Calculated properties

| Formula | Space group | Case | Functional | Result |
|---|---|---|---|---|
| hexagonal CoFe | No. 187 | -0.5% (0001) biaxial strain | SevenNet-l3i5 (machine-learned potential) | strain energy per atom 0.800 meV per atom; average in-plane normal stress (+ tensile, − compressive) -2.422 GPa |
| monoclinic ordered In0.5Sc0.25Al0.25N | No. 8 | under uniaxial strain of +2% in the [100] direction | GGA-PBE | strain energy per atom 2.835 meV per atom; uniaxial stress (+ tensile, − compressive) 3.229 GPa |
| orthorhombic CoNiB2 | No. 31 | under uniaxial strain of -1% in the [100] direction | PET-OMat-S (machine-learned potential) | strain energy per atom 0.681 meV per atom; uniaxial stress (+ tensile, − compressive) -2.728 GPa |
| Fe2Ni | P-3m1 | -2% biaxial strain in the (0001) plane | EAM (force field) | strain energy per atom 9.682 meV per atom; average in-plane normal stress (+ tensile, − compressive) -7.192 GPa |
| tetragonal Ga2AlPAs2 | No. 119 | ε_biax = +3% in the (001) plane, all other strains zero | GFN1-xTB (tight binding) | strain energy per atom 15.85 meV per atom; average in-plane normal stress (+ tensile, − compressive) 3.540 GPa |
| W3MoSi8 | P2/m | +3% biaxial strain in the (010) plane | PET-MAD-S 1.6 (machine-learned potential) | strain energy per atom 35.97 meV per atom; average in-plane normal stress (+ tensile, − compressive) 13.63 GPa |
| Ba3C | P63/mcm | -0.5% biaxial strain in the (0001) plane | PET-OMat-S (machine-learned potential) | strain energy per atom 0.267 meV per atom; average in-plane normal stress (+ tensile, − compressive) -0.175 GPa |
| tetragonal NaLaTi2O6 | No. 123 | ε_biax = +2% in the (110) plane, all other strains zero | r²SCAN | strain energy per atom 12.35 meV per atom; average in-plane normal stress (+ tensile, − compressive) 8.499 GPa |
| hexagonal PdNi | No. 187 | -1.5% (10-10) biaxial strain | MEAM (force field) | strain energy per atom 5.544 meV per atom; average in-plane normal stress (+ tensile, − compressive) -4.569 GPa |
| orthorhombic HfFe6Ga6 | No. 71 | -1.5% (001) biaxial strain | PET-OMat-S (machine-learned potential) | strain energy per atom 5.460 meV per atom; average in-plane normal stress (+ tensile, − compressive) -4.413 GPa |
| monoclinic HfMo2N3 | No. 12 | under uniaxial strain of -1.6% in the [010] direction | PET-OMat-S (machine-learned potential) | strain energy per atom 3.012 meV per atom; uniaxial stress (+ tensile, − compressive) -5.583 GPa |
| monoclinic GeSi2N4 | No. 6 | under uniaxial strain of -2% in the [010] direction | GFN1-xTB (tight binding) | strain energy per atom 4.549 meV per atom; uniaxial stress (+ tensile, − compressive) -6.239 GPa |